r2SCAN gives As$_4$Ca$_2$Pd$_3$Pt (P$\bar{4}$m2, tetragonal) a real relative permittivity (n² − k²) at 633 nm of -7.8 and a dielectric loss factor ε″ at 633 nm wavelength of 9.6.
r2SCAN+U predicts that orthorhombic CeCl8Cu2Tl (Cmmm, #65) has a Cu–Cl nearest-neighbor distance of 2.26 angstrom, a Ce–Cl nearest-neighbor distance of 2.53 angstrom and a Tl–Cl nearest-neighbor distance of 3.20 angstrom.
r2SCAN predicts that In$_2$MgO$_6$Ti (R3, rhombohedral) has an elastic constant C$_{11}$ of 305 GPa, an elastic constant C$_{12}$ of 142 GPa, an elastic constant C$_{13}$ of 94.7 GPa, an elastic constant C$_{33}$ of 230 GPa, an elastic constant C$_{44}$ of 70.3 GPa and an elastic constant C$_{14}$ of 14.6 GPa.
r2SCAN+rVV10 shifted to the HSE06 gap predicts that C13H8Br2ClN3O2 (P-1) has a RI at 589 nm (vibration direction 29° from b) of 1.58, a refractive index for 589 nm light polarised at an angle of 36° to the a-axis of 2.05 and a n at 589 nm along the indicatrix axis 5° from the crystallographic c axis of 2.35.
r2SCAN gives Y2Rh3IrP4 (P-4m2) a mean Y Bader volume of 14.3 Å³, a mean Rh Bader volume of 16.6 Å³, a mean Ir Bader volume of 19.4 Å³ and a mean P Bader volume of 15.2 Å³.
r2SCAN gives Ca$_2$CuIn$_8$ (P4/mmm, tetragonal) an electronic DOS at the Fermi energy of 0.40 per eV per atom.
r2SCAN gives Hf$_{12}$N$_7$Zr (R$\bar{3}$, rhombohedral) a Hf 5d electron count per atom (filled states) of 2.7, an occupied Hf 5d band center relative to the Fermi level of -2.54 eV, a Zr 4d electron count per atom (filled states) of 2.5, an occupied Zr 4d band center relative to the Fermi level of -4.06 eV, a N 2p electron count per atom (filled states) of 4.1 and an occupied N 2p band center relative to the Fermi level of -5.52 eV.
r2SCAN gives AlCInSc$_2$ (P4/mmm, tetragonal) an optical reflectivity R at 450 nm of 49 %, an optical reflectivity R at 550 nm of 50 %, an optical reflectivity R at 633 nm of 52 % and an optical reflectivity R at 650 nm of 52 %.
r2SCAN+rVV10 predicts that orthorhombic ordered Rb0.5Li0.5Br (Cmcm, no. 63) has an elastic constant C$_{44}$ of 2.8 GPa, an elastic constant C$_{55}$ of 9.0 GPa and an elastic constant C$_{66}$ of 17.0 GPa.
r2SCAN predicts that AuMgPtZn (I$\bar{4}$m2, tetragonal) has an electronic DOS at the Fermi energy of 0.38 per eV per atom.
r2SCAN gives ScAuGa (Pnma) an imaginary part of the interband dielectric function at 3 eV of 12 and an imaginary part of the interband dielectric function at 5 eV of 9.5.
r2SCAN+rVV10 gives AgSe$_3$ThTl (Cmcm, orthorhombic) a calculated direct gap E$_g$^dir of 2.27 eV and a calculated electronic band gap E$_g$ with SOC included of 1.91 eV.
r2SCAN predicts that Y2Ni4PdAs3 (P-4m2) has a ρλ along the worst axis of 41.0 ×10⁻¹⁶ Ω m².
r2SCAN shifted to the HSE06 gap predicts that Cu$_2$GdLaO$_2$S$_2$ (P4mm, tetragonal) has an E$_{onset}$ (direct absorption, α = 1/μm) of 2.82 eV, a calculated absorption onset energy minus bandgap of 0.06 eV, an E$_{onset}$ (direct absorption, α = 10/μm) of 3.39 eV, an optical absorption coefficient for vertical transitions at a wavelength of 589 nm of 0.00 per μm and an ideal solar cell efficiency for a 0.5 μm thick absorber with direct absorption only of 6.9 %.
r2SCAN predicts that CuF$_6$TcTl (P312, trigonal) has a mean Tl Bader volume of 32.2 Å³, a mean Cu Bader volume of 12.7 Å³, a mean Tc Bader volume of 10.8 Å³ and a mean F Bader volume of 15.7 Å³.
r2SCAN gives Al$_6$Cu$_6$Sc (Immm, orthorhombic) an elastic constant C$_{11}$ of 230 GPa, an elastic constant C$_{12}$ of 63.0 GPa, an elastic constant C$_{13}$ of 82.3 GPa, an elastic constant C$_{22}$ of 284 GPa, an elastic constant C$_{23}$ of 49.9 GPa and an elastic constant C$_{33}$ of 258 GPa.
r2SCAN predicts that Mg3Au4Ga7 (C2/m) has an unscreened Drude ħω_p of 5.67 eV, a minimum unscreened plasma energy over polarizations of 4.44 eV, a ħω of the lowest plasmon of 13.24 eV, a −ε′/ε″ (633 nm) of 0.71, a solar absorptivity of the opaque material of 23 % and a visible transmittance T$_{vis}$ at a film thickness of 10 nm of 14 %.
r2SCAN+rVV10 predicts that Ga$_2$Se$_2$Te$_2$Zn (C2, monoclinic) has an elastic constant C$_{44}$ of 35.0 GPa, an elastic constant C$_{55}$ of 16.6 GPa, an elastic constant C$_{66}$ of 32.8 GPa, an elastic constant C$_{15}$ of -1.4 GPa, an elastic constant C$_{25}$ of -0.1 GPa and an elastic constant C$_{35}$ of -0.1 GPa.
r2SCAN gives Ti2WPt (P4/mmm) a bulk modulus K of 207 GPa.
r2SCAN+rVV10 gives CsCl-type CsBr (Pm-3m) a m$_e$* of 0.47 m₀.
r2SCAN predicts that Ag6Au5In (Immm) has an In 5p electron count per atom (filled states) of 2.5 and an occupied In 5p band center relative to the Fermi level of -3.73 eV.
r2SCAN gives NiOsSb$_2$Ti$_2$ (I$\bar{4}$2d, tetragonal) an EFG V$_{zz}$ (Ti) of 3.12 ×10²¹ V/m², an asymmetry parameter η of the Ti EFG tensor of 0.90, an absolute value of eQV_zz/h at the titanium nucleus of 18.6 MHz, a highest nuclear quadrupole resonance frequency of titanium of 3.64 MHz, an EFG V$_{zz}$ (Ni) of -0.24 ×10²¹ V/m² and an asymmetry parameter η of the Ni EFG tensor of 0.00.
r2SCAN predicts that Li3Er3SnS8 (R-3m) (remark: 4f levels left out) has a hull distance of 15 meV per atom, a ρ of 4.73 g cm⁻³ and a heat of formation with spin-orbit effects included of -1.786 eV/atom.
r2SCAN+rVV10 gives wurtz-stannite Ag$_2$CdS$_4$Sn a mean Ag Bader volume of 22.4 Å³, a mean Cd Bader volume of 20.3 Å³, a mean Sn Bader volume of 18.6 Å³ and a mean S Bader volume of 27.5 Å³.